First-principles data

In experiments on Cu0.5Fe2.5O4 (alloy, spinel, Fd-3m), the saturation moment per atom is 0.723 μB (polycrystal, quenched from 1150 °C).
Q: What does r²SCAN+U give for CuFe$_5$O$_8$ (F$\bar{4}$3m)?
A: The spontaneous magnetization is 1.17 T.

Q: What does r²SCAN+U give for NpPu2F11 (Ibam)?
A: The spontaneous magnetization is 0.57 T and the degree of spin polarisation at the Fermi energy is 100 %.

Task: estimate the r²SCAN+rVV10 result for InLa$_4$Sb$_2$ (I$\bar{4}$2d).
Answer: spontaneous magnetization 0.031 T and degree of spin polarisation at the Fermi energy 10 %

Task: estimate the r2SCAN meta-GGA result for Co$_6$ScTi$_5$ (Immm).
Answer: spontaneous magnetization 0.33 T and degree of spin polarisation at the Fermi energy 63 %

Task: estimate the r2SCAN meta-GGA result for Ba2Cu3O4I2 (I4/mmm).
Answer: spontaneous magnetization 0.043 T and degree of spin polarisation at the Fermi energy 50 %

Q: What does r²SCAN+U give for Cl$_6$K$_2$LiNi (R$\bar{3}$m)?
A: The spontaneous magnetization is 0.050 T and the degree of spin polarisation at the Fermi energy is 100 %.

Task: estimate the r²SCAN+U result for Br$_6$ClCs$_2$U (R$\bar{3}$).
Answer: spontaneous magnetization 0.029 T

Task: estimate the r²SCAN+rVV10 result for Cl$_4$I$_2$NpTl$_2$ (C2/m).
Answer: spontaneous magnetization 0.12 T

Task: estimate the r2SCAN meta-GGA result for FeNi$_4$Ru (P$\bar{1}$).
Answer: spontaneous magnetization 1.09 T and degree of spin polarisation at the Fermi energy -40 %

Task: estimate the r2SCAN meta-GGA result for ordered Hf$_{0.25}$Ti$_{0.75}$Mn (P4/mmm).
Answer: spontaneous magnetization 0.60 T and degree of spin polarisation at the Fermi energy -55 %

Q: What does r²SCAN+U give for Ca$_4$Fe$_3$O$_{24}$Si$_8$Zn (P2)?
A: The spontaneous magnetization is 0.10 T.

Task: estimate the r2SCAN meta-GGA result for Ga$_3$La$_2$Mg (Fmmm).
Answer: spontaneous magnetization 0.024 T and degree of spin polarisation at the Fermi energy 11 %

Task: estimate the r²SCAN+U result for double perovskite CeNaCs₂Cl₆.
Answer: spontaneous magnetization 0.035 T

Task: estimate the r²SCAN+U result for TlCuAlF6 (C2).
Answer: spontaneous magnetization 0.084 T

Q: What does r2SCAN meta-GGA give for CuHfScZn (F$\bar{4}$3m)?
A: The spontaneous magnetization is 0.14 T and the degree of spin polarisation at the Fermi energy is 36 %.

Q: What does r²SCAN+U+rVV10 give for Br$_{16}$Ti$_7$ (P2$_1$/c)?
A: The spontaneous magnetization is 0.074 T.